[HISS] O interstitial near the amorphous HfO2/amorphous In2O3 interface, amorphous In2O3 layer, 6.9 Å away from interface 1, bonded to 2 oxygen when the charge is +2 and to 4 indium when it is -2 (remark: one site in one model; the glass itself may hold the carrier; its depth differs with its charge; the same calculation in HSE06 missed its lab check): Fermi level above the amorphous In2O3 VBM at which charge states 0 and -2 have equal formation energy = 2.44 eV